product complex of the gas-phase ligand exchange WOF4 + Al(N(CH3)2)3 → WO(N(CH3)2)F3 + Al(N(CH3)2)2F, multiplicity = 1 by ωB97X-D3(BJ) -> entropy at 298 K and 1 bar relative to the separated reactants -204.7 J/(mol K), W-N distance (additional bond between the two reactants) 2.14 Å, W-N Mayer bond order (additional bond between the two reactants) 0.70, total Hirshfeld charge on the first reactant's atoms -0.34 e
reactant adduct Sn(N(CH3)2)4···CH3 of the gas-phase abstraction leading to Sn(CH3NCH2)(N(CH3)2)3 + CH4, doublet state by ωB97X-D3(BJ) -> entropy at 298 K and 1 bar relative to the separated reactants -95.2 J/(mol K), total Hirshfeld charge on the first reactant's atoms 0.01 e, net spin population on the first reactant's atoms 0.02
the reactant complex of the gas-phase protolysis TaBr5 + (CH3)3CNH2 → Ta((CH3)3CNH)Br4 + HBr, singlet by ωB97X-D3(BJ) -> entropy at 298 K and 1 bar relative to the separated reactants -185.1 J/(mol K), total Hirshfeld charge on the first reactant's atoms -0.21 e
reactant complex of the gas-phase ligand exchange Ti(N(CH3)2)2Cl2 + BH3 → TiH(N(CH3)2)Cl2 + BH2N(CH3)2, multiplicity = 1 by ωB97X-D3(BJ) -> entropy at 298 K and 1 bar relative to the separated reactants -157.2 J/(mol K), Ti-B distance (additional bond between the two reactants) 2.64 Å, Ti-B Mayer bond order (additional bond between the two reactants) 0.17, Cl-B distance (additional bond between the two reactants) 1.95 Å, Cl-B Mayer bond order (additional bond between the two reactants) 0.71, total Hirshfeld charge on the first reactant's atoms 0.23 e
reactant complex of the gas-phase ligand exchange MoO2(acac)2 + Al(CH3)3 → MoO2(acac)(CH3) + Al(acac)(CH3)2, singlet; acac: acetylacetonate by ωB97X-D3(BJ) (ωB97X-V for some structures) -> entropy at 298 K and 1 bar relative to the separated reactants -184.3 J/(mol K)
reactant complex of the gas-phase silylation Cu(acac)2 + SiH2Cl2 → Cu(SiHCl2)(acac) + Hacac, doublet; Hacac: acetylacetone (enol), acac: acetylacetonate by ωB97X-D3(BJ) -> entropy at 298 K and 1 bar relative to the separated reactants -150.3 J/(mol K), total Hirshfeld charge on the first reactant's atoms 0.02 e, net spin population on the first reactant's atoms 1.00
gas-phase oxidative-addition intermediate (reactants IrCl3 + SiH2Cl2, product IrH(SiHCl2)Cl3), spin multiplicity 3, containing both old and new bonds by ωB97X-D3(BJ) -> entropy at 298 K and 1 bar relative to the separated reactants -177.5 J/(mol K), Ir-H distance (additional bond between the two reactants) 1.95 Å, Ir-H Mayer bond order (additional bond between the two reactants) 0.23, total Hirshfeld charge on the first reactant's atoms -0.28 e, net spin population on the first reactant's atoms 1.77
precursor complex in the gas-phase ligand metathesis of ScBr3 with BCl3 giving ScBr2Cl and BBrCl2, multiplicity = 1 by ωB97X-D3(BJ) -> entropy at 298 K and 1 bar relative to the separated reactants -147.2 J/(mol K), total Hirshfeld charge on the first reactant's atoms -0.26 e
the reactant complex of the gas-phase ligand exchange MoCp2Cl2 + Al(CH3)3 → Mo(CH3)Cp2Cl + Al(CH3)2Cl, singlet by ωB97X-D3(BJ) (remark: spin-contaminated) -> entropy at 298 K and 1 bar relative to the separated reactants -195.5 J/(mol K), total Hirshfeld charge on the first reactant's atoms 0.35 e
precursor complex in the gas-phase ligand metathesis of ReF6 with AlI3 giving ReF5I and AlFI2, doublet state by ωB97X-D3(BJ) -> entropy at 298 K and 1 bar relative to the separated reactants -159.2 J/(mol K), total Hirshfeld charge on the first reactant's atoms 0.26 e, net spin population on the first reactant's atoms 1.00
product complex of the vapor-phase ligand redistribution Ti(CH3)Cl3 + Al(C2H5)3 → Ti(C2H5)Cl3 + Al(C2H5)2(CH3), multiplicity = 1 by ωB97X-D3(BJ) -> entropy at 298 K and 1 bar relative to the separated reactants -170.2 J/(mol K), Cl-Al distance (additional bond between the two reactants) 2.62 Å, Cl-Al Mayer bond order (additional bond between the two reactants) 0.24, total Hirshfeld charge on the first reactant's atoms -0.03 e
product complex of the vapor-phase ligand redistribution TiHF3 + SiH4 → TiH2F2 + SiH3F, multiplicity = 1 by ωB97X-D3(BJ) -> entropy at 298 K and 1 bar relative to the separated reactants -123.2 J/(mol K), total Hirshfeld charge on the first reactant's atoms -0.16 e
ligand-transfer intermediate in the gas-phase reaction TiBr4 + TiCl4 → TiBr3Cl + TiBrCl3, S = 0, new bonds formed and old bonds not yet broken by ωB97X-D3(BJ) -> entropy at 298 K and 1 bar relative to the separated reactants -146.9 J/(mol K), total Hirshfeld charge on the first reactant's atoms 0.04 e
the product complex of the gas-phase protolysis NbH3Cl2 + H2 → NbH4Cl + HCl, singlet by ωB97X-D3(BJ) -> entropy at 298 K and 1 bar relative to the separated reactants -101.0 J/(mol K), total Hirshfeld charge on the first reactant's atoms 0.00 e
reactant complex of the gas-phase insertion WH2Cp2 + SiF2 → WH(SiHF2)Cp2, multiplicity = 1 by ωB97X-D3(BJ) -> entropy at 298 K and 1 bar relative to the separated reactants -159.6 J/(mol K), total Hirshfeld charge on the first reactant's atoms 0.30 e
precursor complex in the gas-phase ligand metathesis of InH2(CH3) with AlH3 giving InH3 and AlH2(CH3), multiplicity = 1 by ωB97X-D3(BJ) -> entropy at 298 K and 1 bar relative to the separated reactants -148.8 J/(mol K), In-Al distance (additional bond between the two reactants) 2.75 Å, In-Al Mayer bond order (additional bond between the two reactants) 0.30, H-Al distance (additional bond between the two reactants) 1.73 Å, H-Al Mayer bond order (additional bond between the two reactants) 0.58, total Hirshfeld charge on the first reactant's atoms 0.11 e